Compound; Space group; Functional; Result
YZrAg6; Pmm2; r²SCAN; "reflectance (450 nm) 46 %; reflectance (550 nm) 51 %; reflectance (633 nm) 56 %; reflectance (650 nm) 56 %"
FrRhF4; C2/c; r²SCAN; "mean Bader charge (Fr) 0.95 e; mean Bader charge (Rh) 1.70 e; mean Bader charge (F) -0.66 e"
monoclinic cesium sodium manganese oxide (Cs2NaMnO4); P21/m; r²SCAN+U; "electrons per atom (filled shells, Cs 5p) 5.9; band centre from the valence band top (filled shells, Cs 5p) -7.98 eV; electrons per atom (filled shells, Mn 3d) 4.8; band centre from the valence band top (filled shells, Mn 3d) -4.25 eV; electrons per atom (filled shells, O 2p) 5.0; band centre from the valence band top (filled shells, O 2p) -2.75 eV"
monoclinic Co3OF5; Cm; r²SCAN+U shifted to the HSE06 gap; "onset of direct absorption at 10 per μm 2.98 eV; direct absorption at 589 nm 0.00 per μm"